{"compound": "H-passivated Si(110) surface with one H bonded to each top-layer Si", "system": "band of the Si-H stretch of SiH bonded to three Si (3 modes per cell) at the reacting site before the step Si-H* + SiMe3(NMe2) → Si-SiMe3* + HNMe2, 1.3 nm² cell", "method": "r2SCAN+rVV10", "remark": "not checked against measurements", "IR intensity per cell from the dynamic dipole normal to the surface [km/mol]": 31}
{"compound": "a 3-atom Ta cluster on bare wurtzite ZnO(10-10)", "system": "lowest form found, including any reaction with the surface", "method": "PBEsol", "remark": "the same calculation in r2SCAN+rVV10 missed its lab check; may include a change of the surface itself; an atom lies within the surface; it reacts with the surface, and a lower structure may well be missing", "energy gain per atom on clustering of isolated adatoms (positive if clustering is favourable) [eV]": 0.05, "E_form per atom (vs. bulk metal) [eV]": -0.57}
{"compound": "reaction Al(CH3CH(CH2)CH3)Cl* → Al(CH3CH(CH2)CH3)* + Cl* on Al/Cu-terminated θ-CuAl2(101)", "method": "optB88-vdW//rev-vdW-DF2", "remark": "this method puts whole depositions too far uphill", "energy of reaction with all species adsorbed separately [eV]": 0.13}
{"compound": "polar orthorhombic (Pca21) HfO2 with Ag on 6.25% of the cation sites and compensating vacancies on 4.69% of the O sites", "system": "stress-free, one quasi-random Hf30Ag2O61 cell", "method": "r2SCAN+rVV10", "mean q_B(Ag) [e]": 0.63, "mean q_B(Hf) [e]": 2.72, "mean q_B(O) [e]": -1.36}
{"compound": "the aqueous cleavage of the Si-Br bond of Si(SiH3)3-Br (a cluster model of silicon after a halogen's etch) by water", "system": "no further explicit waters, etchant at 1 mol/L, direct path with no adduct", "method": "DLPNO-CCSD(T)/CBS//B3LYP-D4 plus ωB97M-V/SMD solvation", "remark": "this method missed its lab check; the change with temperature is unreliable; rough, as its top isn't a saddle", "log10(k_Eyring/s⁻¹) per bond at 80 °C in pure water": -5.2, "log10(k_Eyring/s⁻¹) per bond at 160 °C in pure water": -2.6}
{"compound": "hydroxylated α-Al2O3(0001), with 15.3 bridging OH per nm²", "system": "band of the bend of CH bonded to two C and Ru (mixed with the wag of CH2 bonded to two C; the 3rd highest in wavenumber of 7 such; one mode per cell) at the reacting site after the step Ru(chd)(CO)3 → Ru(chd)(CO)2* + CO (chd = 1,3-cyclohexadiene), 1.4 nm² cell", "method": "rev-vdW-DF2", "remark": "such values missed their lab check in r2SCAN+rVV10; the product may have lower forms", "harmonic frequency [cm^-1]": 1142}
{"compound": "the gas-phase dissociation Mg(NHMe)(NEtMe)⁺ → Mg(NEtMe)⁺ (rearranged) + NHMe", "method": "ωB97M-V//ωB97X-D3(BJ)", "remark": "not checked against measurements", "dissociation energy (T = 0 K) [eV]": 2.68}
{"compound": "second intermediate in the aqueous cleavage of the Si-N bond of Si(OH)3-NHSi(OH)3 (a cluster model of silicon nitride) by HO2⁻ (keeping its O-O bond)", "system": "3 further explicit waters, etchant at 1 mol/L, associative path; at this point: adduct", "method": "B3LYP-D4/C-PCM", "Si-N bond distance (bond to the leaving group) [Å]": 2.009}
{"compound": "Ru_2 cluster on the bare TiSi2(001) surface of the C54 phase", "system": "lowest form found, including any reaction with the surface", "method": "PBEsol", "remark": "the same calculation in r2SCAN+rVV10 missed its lab check; it reacts with the surface, and a lower structure may well be missing; the thin slab distorts; the surface is metastable, as it has a lower form", "E_form per atom (vs. bulk metal) [eV]": -1.13, "cluster binding energy per atom with respect to atoms in vacuum (> 0 if bound) [eV]": 8.90}
{"compound": "CO adsorbed on Si-terminated ZrSi2(021) (axes c < a < b)", "method": "RPBE//rev-vdW-DF2", "remark": "the same calculation in rev-vdW-DF2 missed its lab check on binding energies", "adsorption free energy in the harmonic approximation at 200 °C and 10 Pa [eV]": 0.44, "adsorption free energy in the harmonic approximation at 300 °C and 10 Pa [eV]": 0.67, "adsorption free energy in the harmonic approximation at 400 °C and 10 Pa [eV]": 0.89}
{"compound": "SiH2I adsorbed on Si-terminated NbSi2(10-12) precovered with 3.9 N(CH3)2 per nm²", "system": "1.53 nm² cell", "method": "rev-vdW-DF2", "remark": "the layer rearranges into a higher form than its reference, and a lower one may exist", "shortest Si-Si bond length at the adsorbate/surface interface [Å]": 2.53, "minimum bond length from adsorbed-species silicon to surface niobium [Å]": 2.57, "minimum bond length from adsorbed-species hydrogen to surface niobium [Å]": 1.87, "length of the longest Si-H bond within the adsorbed species [Å]": 1.88, "adsorbate Si–I bond length [Å]": 2.59}
{"compound": "the fcc Rh(111) / 4 atomic planes of bcc Nb(110) / fcc Rh(111) junction", "system": "listed from the bottom up, matched at 11:9:11 surface cells, strained by up to 0.4%, each crystal's close-packed rows turned from the last one's by 5° then 5°, the two leads aligned", "method": "r2SCAN", "remark": "an idealized interface", "Nb–Rh interlayer distance (Rh on top) [Å]": 2.23, "shortest niobium–rhodium distance between the niobium and the rhodium on top of it [Å]": 2.63}
{"compound": "shorted MIM capacitor with a wurtzite Al0.67Sc0.33N(0001) dielectric and Pt(111) electrodes", "system": "8 cation planes thick, ordered alloy with zigzag chains of the rarer cation, fcc Pt strained to fit the film, abrupt single-domain model, polarized from bottom to top, with one N moved from the film's outermost layer into the electrode at the top interface, one per 55 Å², neutral cell", "method": "PBEsol on r2SCAN+rVV10 geometries", "remark": "not checked against measurements", "reaction energy for nitrogen transfer from the film into the electrode [eV]": 2.81}
{"compound": "amorphous gallium-zinc oxide (1:1 Ga:Zn)", "system": "Ga atom (bonded to 4 O; 3.25 Å from the defect) at an O vacancy (charge 0; the missing O was bonded to 2 Ga and 1 Zn; nearest metals Ga at 1.2 Å, Ga at 1.6 Å, Zn at 2.1 Å, Zn at 2.8 Å and Ga at 3.2 Å)", "method": "HSE06 on r2SCAN geometries", "remark": "such values missed their lab check; a learned potential made the glass", "⁷¹Ga QCC (C_Q) [MHz]": 16.1}
{"compound": "amorphous Ga-Zn oxide (Ga:Zn = 1:2)", "system": "O atom (bonded to 1 Ga and 3 Zn; to 1 Ga and 2 Zn without the defect; 2.78 Å from the defect) at interstitial H (charge -1; as H on metal; nearest metals Ga at 1.7 Å, Zn at 1.7 Å, Ga at 2.6 Å, Zn at 2.9 Å and Zn at 3.3 Å)", "method": "r2SCAN", "remark": "such values missed their lab check; a learned potential made the glass; usually not the lowest form at this charge", "electric quadrupole coupling constant C_Q of the O-17 nucleus [MHz]": 3.72, "electric-field-gradient (EFG) asymmetry η": 0.86}
{"compound": "the aqueous equilibrium [As(C2O4)(OH)4]⁻ + C2H2O4 ⇌ [As(C2O4)2(OH)2]⁻ + 2 H2O", "system": "ligand, in any protonation state: oxalate", "method": "ωB97M-V/SMD//B3LYP-D4 with 12 explicit outer waters", "remark": "not checked against measurements, and ωB97M-V/SMD's mean absolute error on binding constants is 2.5 log units", "log K value for the reaction at 25 °C": -0.9, "standard Gibbs free energy of reaction at 25 °C [kJ/mol]": 5.2}
{"compound": "clean Pt(111)", "system": "band of the Pt-O stretch of O bonded to Pt and Ru (mixed with the symmetric Pt-O stretch of O bonded to three Pt; 2 modes per cell) at the reacting site after the step RuO4 → RuO3* + O*, 1.1 nm² cell", "method": "rev-vdW-DF2", "remark": "such values missed their lab check in r2SCAN+rVV10; the product may have lower forms", "intensity-weighted mean harmonic frequency [cm^-1]": 417}
{"compound": "the reaction SiI3N(CH3)2* → SiI2N(CH3)2* + I* on Mo/Si-terminated tetragonal MoSi2(110)", "method": "optB88-vdW//rev-vdW-DF2", "remark": "not checked against measurements; an adsorbate has partly split", "energy of reaction with all species adsorbed separately [eV]": -1.00}
{"compound": "fluorinated anatase TiO2(101) bearing F at 5.2 terminal and 5.2 bridging sites per nm²", "system": "surface O atom (bonded to 2 Ti; 3.5 Å below the adsorbate-free surface's top heavy atom) beside intact adsorbed acetylacetone (enol), coverage 0.86 per nm²", "method": "r2SCAN on r2SCAN+rVV10 geometries", "remark": "a bond of the surface opens", "ground-state partial charge on O from Bader analysis [e]": -1.05, "Bader atomic charge q(O) in the core-hole final state, hole charge counted [e]": -0.69}
{"compound": "gas-phase dissociative electron attachment e⁻ + SbH(tBu)2 → SbH(tBu) + tBu⁻", "method": "B2GP-PLYP-D3(BJ)//ωB97X-D3(BJ)", "remark": "not checked against measurements", "thermodynamic threshold energy at 0 K [eV]": 2.16}
{"compound": "Si vacancy with added 3 H near the interface of HfO2/SiO2 on Si(001)", "system": "3.0 Å into the Si from interface 1, the upper (001) face of Si against SiO2", "method": "r2SCAN", "remark": "one site in one model; not checked against measurements", "binding energy (positive if bound) relative to 3 separate atoms of interstitial H 6.5 Å into the Si (Fermi level at the CBM of Si) [eV]": 6.19}
{"compound": "indiffusion of atomic fluorine at the aluminum/iridium-terminated IrAl(110) surface", "system": "the most weakly bound atom of an adsorbed layer of 5.9 F atoms/nm² (3 per cell), with the others left on the surface, from its most stable site on the surface to that up to 2.15 Å deep", "method": "rev-vdW-DF2", "remark": "not checked against measurements; a whole plane shifted sideways, so it may depend on the slab's size; the saddle leads to a state with another adatom moved", "overall ΔE‡ (no ZPE correction) [eV]": 4.95, "ZPE correction to E_a [eV]": 0.01, "frequency factor at 300 °C [s⁻¹]": 3.3e+11}
{"compound": "monoclinic HfO2", "space_group": "P21/c", "system": "Ca on Hf's site next to S on O's site, charge -1, spin 1/2, on the O site with 3 Hf at a mean 2.08 Å, about C1 symmetry, nucleus: Hf with 6 O at 2.03 to 2.20 Å and 1 S at 2.47 Å, 2.47 Å from the atom with the most spin", "method": "HSE06", "remark": "this charge is never the stable one; the isotropic part lacks core polarization", "smallest-magnitude principal value of the ¹⁷⁷Hf hyperfine tensor [MHz]": -12.5, "¹⁷⁷Hf principal hyperfine coupling constant (middle by magnitude) [MHz]": -13.3, "principal component of A(¹⁷⁷Hf) with the largest absolute value [MHz]": -15.1}
{"compound": "amorphous indium-zinc oxide (1:5 In:Zn)", "system": "O atom (bonded to 1 In and 3 Zn; 3.41 Å from the defect) at interstitial H (charge -1; as a hydroxyl; nearest metals Zn at 2.4 Å, Zn at 2.5 Å, Zn at 2.7 Å, Zn at 2.8 Å and Zn at 2.8 Å)", "method": "r2SCAN", "remark": "not checked against measurements; a learned potential made the glass; it may ionize in a larger cell; metals trap two of the electrons, and in HSE06 such forms are almost never as stable as charge +1; without the cell's charged background, about 0.2 eV higher per unit of positive charge; with the core hole its sign may differ", "initial-state O 1s core-level shift (CLS) from the mean O binding energy in the defect-free film [eV]": -0.17, "initial-state contribution to the O 1s binding energy shift, referenced to the same atom with no defect present [eV]": -0.15}
{"compound": "tetragonal Hf0.5Zr0.5O2:Y,P (P42/nmc, 3.12% Y and 3.12% P relative to all cations)", "system": "stress-free, one quasi-random Hf15Zr15YPO64 cell", "method": "PBEsol", "remark": "the same calculation in r2SCAN+rVV10 missed its lab check; linear only in small fields; functionals disagree widely", "mean static dielectric constant at fixed strain": 51.1, "lowest principal static dielectric constant at constant strain": 24.7, "intermediate principal low-frequency dielectric constant at constant strain, ionic plus electronic": 57.2, "highest principal static k value at fixed strain": 71.3}
{"compound": "amorphous gallium-zinc oxide (2:1 Ga:Zn)", "system": "O atom (bonded to 4 Ga at 1.82 to 2.24 Å), defect-free, quenched sample 5", "method": "LAK on r2SCAN geometries", "remark": "such values missed their lab check; a learned potential made the glass", "electric quadrupole coupling constant C_Q of the O-17 nucleus [MHz]": 3.02}
{"compound": "the aqueous cleavage of the Ge-H bond of Ge(SiH3)3-H (a cluster model of SiGe) by acid hydrolysis with H3O⁺", "system": "3 further explicit waters, etchant at 1 mol/L, direct path with no adduct", "method": "PBE0-D3(BJ)/SMD//B3LYP-D4", "remark": "this method missed its lab check; the change with temperature is unreliable; ωB97M-V's barriers for Ge and SiGe are far above those from measured etch rates", "log10(k_Eyring/s⁻¹) per bond at 80 °C with 1 mol/L etchant": -10.6, "log10(k_Eyring/s⁻¹) per bond at 160 °C with 1 mol/L etchant": -7.7}
{"compound": "beta-Ga2O3", "space_group": "C2/m", "system": "Hf on Ga's site next to a vacancy of O, on the Ga site with 6 O neighbours at a mean 2.00 Å and the O site with 4 Ga neighbours at a mean 2.01 Å, net spin 1 μB at charge +2 and 0 μB at charge +1, in a metastable form at charge +2 and +1", "method": "HSE06", "remark": "one charge is never the lowest (negative U); the pair isn't bound at some charges; such values missed their lab check", "emission FWHM at 0 K for electron capture in charge state +2 [eV]": 0.48}
{"compound": "tetragonal strontium titanate", "space_group": "No. 140", "system": "complex of the hydrogen interstitial and an aluminum-on-titanium substitution, charge 0, C1 but nearly Cs symmetry, local vibrational mode: the 3rd highest of 3, a bend or wag of H across its bond to O", "method": "r2SCAN", "remark": "the perfect host has unstable modes in r2SCAN; may lie within the host's longitudinal optical band", "harmonic vibrational frequency [cm^-1]": 871, "ω_harm (¹⁶O → ¹⁸O at a nearby O) [cm^-1]": 866}
{"compound": "zirconium silicate", "space_group": "No. 141", "system": "helium interstitial, in the lowest form on its migration path", "method": "HSE06", "remark": "not checked against measurements", "relaxation volume ΔV_rel of the 0 charge state [Å³]": 2.6}
{"compound": "OsAl", "space_group": "No. 221", "system": "hafnium diffusion via vacancies, on Al's site, paired with a vacancy of Al, rich limits set by the pure elements or spontaneous vacancies, ignoring other compounds", "method": "PBEsol on r2SCAN geometries", "remark": "the same calculation in r2SCAN missed its lab check; diffusion in real samples may be far faster", "Q with thermal equilibrium vacancies (Os-rich limit) [eV]": 6.40, "Q with thermal equilibrium vacancies (Al-rich limit) [eV]": 7.11}
{"compound": "Ge on Si's site near the interface of amorphous SiO2 on amorphous InGaZnO4", "system": "0.2 Å into the amorphous SiO2 from interface 2, at a site bonded to 4 O", "method": "TASK", "remark": "one site in one model; shallow levels aren't counted", "only stable charge state within the gap of amorphous InGaZnO4 [e]": 0.00}